4H-silicon carbide (#186), vanadium at the Si position neighboring Al at the Si position, 4H polytype, charge -1, spin 1/2, on the hexagonal site of Si and the quasi-cubic site of Si, about Cs symmetry, nucleus: Si with 4 C at 1.84 to 1.90 Å, 3.11 Å from the atom with the most spin, mean of 2 alike
functional: r²SCAN on HSE06 geometries
net unpaired spin inside the atomic Voronoi polyhedron: 0.009 electrons

m-hafnium oxide, Br_O defect, charge +2, spin 1/2, on the O site with 3 Hf at a mean 2.08 Å, about C1 symmetry, nucleus: Br with 2 O at 2.34 to 2.55 Å and 4 Hf at 2.52 to 3.00 Å, part of the defect, 2.34 Å from the atom with the most spin
functional: r²SCAN on HSE06 geometries
remark: this charge is never the stable one
⁷⁹Br nuclear quadrupole coupling constant (NQCC), eQV_zz/h: 225 MHz
net unpaired spin inside the atomic Voronoi polyhedron: 0.287 electrons

transition state for N diffusion into Mo(111), 5.8 N/nm² (3/cell), weakest-bound adatom, surface ↔ subsurface (≤ 2.15 Å deep), most stable site of each, rest on the surface
functional: rev-vdW-DF2
max. host atom displacement (combined effect of all N in the cell): 0.44 Å
substrate distortion energy E_dist per cell from all nitrogen atoms combined: 2.56 eV

a-InGaZnO4 with 6.9 surface OH sites per nm², band of the W-F stretch of F bonded to W (mixed with the bend of OH bonded to two Zn; the lower in wavenumber of 2 such; one mode per cell) at the reacting site before the step O-H* + O-WF5* → (O)2WF4* + HF (earlier: WF6 binds at O-H and loses F as HF), 1.2 nm² per periodic cell
functional: r²SCAN+rVV10
remark: not checked against measurements; one small patch, and a learned potential made the glass
IR intensity per cell with the field normal to the surface: 5.8 km/mol